Simulation summary

With r²SCAN-L, we obtain for antiperovskite La3AlC a mean atomic volume of 28 A^3/atom.